{"compound": "interstitial H at the Σ5 (310)[001] symmetric tilt grain boundary in IrAl with the CsCl structure", "system": "lowest-energy site, one solute atom per 0.85 nm²", "method": "r2SCAN", "d_min(H-Ir) at the H solute [Å]": 1.79, "atoms-in-molecules (AIM) charge of the H solute atom [e]": -0.12, "Voronoi volume of the H solute [Å3]": 11.0}
{"compound": "H at the Σ5 (001) twist grain boundary in fcc Ir", "system": "most stable site, one solute atom per 0.74 nm²", "method": "r2SCAN", "d_min(H-Ir) at the H solute [Å]": 1.85, "atoms-in-molecules (AIM) charge of the H solute atom [e]": -0.11, "Voronoi volume of the H solute [Å3]": 10.3}